Simulation summary

## Ni3PtTe8 (C2/m)
r2SCAN+rVV10 results
DOS at EF: 0.52 per eV per atom

## Ba2CuF7 (C2/c)
r2SCAN shifted to the HSE06 gap results
RI at 589 nm (along b): 1.52
n(589 nm) at 17° from c: 1.72
real part of the refractive index at 589 nm with the electric field 59° off the a axis: 1.76

## La6Co2Ru (C2/m)
r2SCAN results
mean atomic volume: 29.1 Å3/atom

## RbKSbF5 (Cmcm)
r2SCAN+rVV10 shifted to the HSE06 gap results
lowest photon energy with direct absorption coefficient α_dir ≥ 1 μm⁻¹: 6.21 eV
computed absorption onset relative to the band gap: 0.14 eV
lowest photon energy with direct absorption coefficient α_dir ≥ 10 μm⁻¹: 6.23 eV
α_direct at λ = 589 nm: 0.00 per μm
ideal PCE at 0.5 μm absorber thickness (direct transitions only): 0.0 %

## SrTi2F11 (P-1)
r2SCAN results
electron DOS effective mass: 23 m_0
electron effective density of states (Nc) at 300 K: 2.7e+21 cm⁻³
energy offset of the next same-spin conduction band: 0.00 eV
hole DOS mass mdh: 20 m_0
VB effective density of states at 300 K: 2.3e+21 cm⁻³
energy separation to the next valence band of the same spin: 0.00 eV

## Pu2H2I3Br (P3m1)
r2SCAN+rVV10 results
CBM effective mass: 18.00 m_0

## RbUCl6 (R-3m)
r2SCAN+U results
mean atomic volume: 32.3 Å3/atom

## Au4In2Ge (P-1)
r2SCAN results
shortest Au–Ge distance: 2.51 Å
shortest Au–In distance: 2.73 Å

## Ca3Au2Bi (P-3m1)
r2SCAN results
11 component of the elastic stiffness tensor in Voigt notation: 80.8 GPa
12 component of the elastic stiffness tensor in Voigt notation: 35.2 GPa
13 component of the elastic stiffness tensor in Voigt notation: 32.8 GPa
33 component of the elastic stiffness tensor in Voigt notation: 42.6 GPa
44 component of the elastic stiffness tensor in Voigt notation: 23.4 GPa
14 component of the elastic stiffness tensor in Voigt notation: -2.0 GPa

## Y4Fe3B6 (C2/m)
r2SCAN results
shear modulus of elasticity: 43.7 GPa
E: 115 GPa
Poisson's ratio (μ): 0.31
ρ: 5.40 g/cc
B: 99.4 GPa
A^U: 24

## SrMg2In9 (P4/mmm)
r2SCAN results
strontium 4d density of states at the Fermi energy per eV per strontium atom: 0.51
indium 5s density of states at the Fermi energy per eV per indium atom: 0.11
indium 5p density of states at the Fermi energy per eV per indium atom: 0.35

## ScPdAl2 (Cmcm)
r2SCAN results
optical absorption per unit volume of a small spherical particle in water between 400 and 700 nm: 19 μm²/μm³
optical absorption per unit volume of a small spherical particle in water between 700 and 1350 nm: 5.1 μm²/μm³